According to DD-PBE0 on HSE06 geometries, interstitial Zr in diamond cubic Si (Fd-3m) (charge 0, spin 1, about C3v symmetry) (remark: the ground state is unsure; not fully relaxed) has an integrated spin density summed over all Si sites of 1.51 electrons and an integrated spin density summed over all Zr sites of 0.49 electrons.